crystal, symmetry, method, DOS at the Fermi level [per eV per atom]
GaSiP3, Pnma, r2SCAN, 0.026